h-BN [P63/mmc], B on N's site next to N on B's site, at the measured lattice, charge +1, spin 1/2, about Cs symmetry, nucleus: B with 3 N at 1.39 to 1.55 Å, 2.45 Å from the atom with the most spin / HSE (remark: in a test radical the isotropic part was over 25% off the all-electron value) / isotropic hyperfine parameter a for ¹¹B: -9.42 MHz / b(¹¹B) (A∥ = a + 2b): -1.38 MHz